Formula, Symmetry, Method, Remark, Energy of formation [eV per atom]
Hg4MnSe4Te, I-4, BEEF-vdW, doubtful: it includes the strain energy of another functional's geometry, -0.12
GeSnSTe, P4/mmm, DFT (r2SCAN), -, -0.04
Mg2PbSe2Te, Cmc21, hybrid DFT (HSE06), -, -1.00
FeCo4Pt6Ni, Pmm2, DFT (r2SCAN), doubtful: it includes the strain energy of another functional's geometry, -0.18